DFT results

| Compound | Symmetry | Functional | Remark | Heat of formation [eV per atom] |
|---|---|---|---|---|
| Ir2Co5 | R-3m | r2SCAN | doubtful: it includes the strain energy of another functional's geometry | 0.06 |
| ZrTa2NbN4 | P4mm | HSE06 | doubtful: it includes the strain energy of another functional's geometry | -1.18 |
| Pb2Sn2S3Se | R-3m | PBEsol | - | -0.51 |
| Mo2Co3RhCu2 | C222 | r2SCAN | - | 0.14 |
| Hf5C4N | Immm | r2SCAN | - | -1.35 |
| BaRhPd2Ga4 | R-3m | PBEsol | - | -0.63 |
| VMo2CrN4 | P-6m2 | HSE06 | doubtful: it includes the strain energy of another functional's geometry | -0.47 |
| Ba2TaS2Se2 | I4/mmm | r2SCAN+rVV10 | - | -1.92 |
| SrScCuTe3 | P21/m | HSE06 | - | -1.33 |
| WRuB4 | P-6m2 | TM | doubtful: it includes the strain energy of another functional's geometry | -0.33 |
| LaRh4In6 | I-42m | HSE06 | doubtful: it includes the strain energy of another functional's geometry | -0.61 |
| TaTiW2Mo2 | I4/mmm | MACE-MPA-0 (machine-learned potential) | - | -0.13 |